Simulation summary

BEEF-vdW gives strontium hexafluorogermanate (Fm-3m) a calculated E_gap of 5.76 eV. BEEF-vdW predicts that AuCa4Cu3Ga2 (Cm) has a calculated E_gap of 0.00 eV. DD-r2SCANH gives AlF6Y (Fm-3m) a calculated E_gap of 13.73 eV. HSE03 predicts that AgAuBr2Cl2 (P-1) (-3% biaxial strain in the (001) plane) has a calculated E_gap of 1.18 eV. r2SCANh gives CaPbS2 (C2/m) a calculated E_gap of 2.61 eV. hybrid DFT (HSE06) gives zinc aluminate spinel ((110) in-plane biaxial strain of -3%) a calculated E_gap of 6.05 eV. hybrid DFT (HSE06) gives Cd7S5Te2 (R3m) a calculated E_gap of 0.66 eV. DFT-PBEsol predicts that CsCu2F3 (Immm) (remark: doubtful: the gap is so narrow that the bands may be crossed or inverted) has a calculated E_gap of 0.10 eV. PBEsol+D3(BJ) predicts that AgAlCa2Te4 (I-42m) has a calculated E_gap of 1.50 eV. hybrid DFT (HSE06) gives strontium carbide (C2/m) a calculated E_gap of 3.65 eV. LC-ωPBE gives MgAs2O4 (C2/m) a calculated E_gap of 9.50 eV. hybrid DFT (HSE06) gives AlAsGa2Te3 (Cm) a calculated E_gap of 0.78 eV. DFT (r2SCAN) predicts that OSnZn3 (Pm-3m) has a calculated E_gap of 0.00 eV. BEEF-vdW gives ordered Ga0.5Al0.5N (P3m1) ((10-10) in-plane biaxial strain of -2.4%) a calculated E_gap of 2.94 eV. DFT (r2SCAN) gives CoW (Pmma) ((001) in-plane biaxial strain of +1.5%) a calculated E_gap of 0.00 eV. AM05 predicts that ordered In0.8Al0.2N (R3m) (remark: doubtful: the gap is so narrow that the bands may be crossed or inverted) has a calculated E_gap of 0.03 eV.